RuTiCN (P$\bar{3}$m1)
functional: revTPSS
density of states within about 0.2 eV of the Fermi energy: 0.635 states/eV per atom

Rh$_{6}$TiV (P4/mmm)
functional: PBEsol
density of states within about 0.2 eV of the Fermi energy: 0.665 states/eV per atom
Voigt–Reuss–Hill shear modulus: 164.2 GPa
Hill Young's modulus E$_{H}$: 410.6 GPa
elastic stiffness coefficient c$_{11}$: 519.8 GPa
elastic stiffness coefficient c$_{12}$: 104.6 GPa
elastic stiffness coefficient c$_{13}$: 197.9 GPa